Simulation summary

Compound; Symmetry; System; Functional; Remark; Result
TiSnPb2O6; P4/mmm, No. 123; -; PBEsol; -; calculated smallest direct gap 1.824 eV
SnSi2O6; C222, No. 21; biaxially strained by +1.6% in the (001) plane; HSE06@PBE; -; calculated smallest direct gap 5.155 eV
SnCoCuPd; P3m1, No. 156; -; PET-OMat-S (machine-learned potential); -; "shear modulus (Hill average) 12.22 GPa; Young's modulus (Hill average) 35.21 GPa; elastic constant C11 113.7 GPa; elastic constant C12 103.8 GPa; elastic constant C13 75.89 GPa; elastic constant C33 155.4 GPa"
Cu6SnSb; Pmm2; -; PBE; -; longest distance from Cu to its first shell of neighbours 3.085 Å
Sn3N4; I-43d, No. 220; -; LDA; -; lowest optical phonon at the zone centre (negative if imaginary) 89.20 cm⁻¹
Mo2W2S5Se3; Cm, No. 8; -; HSE06@PBE; -; calculated smallest direct gap 1.843 eV
InSi2N; P63/mmc; -; MACE-MPA-0 (machine-learned potential); doubtful: it relaxed to a cell whose proportions differ from the given one's by over 8%; volume 17.6 Å³ per atom
CdCa3Rb4Cl12; Im-3m, No. 229; +0.75% strain applied along the [001] axis; PET-MAD-S 1.6 (machine-learned potential); -; "energy relative to the unstrained cell 0.300 meV/atom; uniaxial stress, positive in tension 0.410 GPa"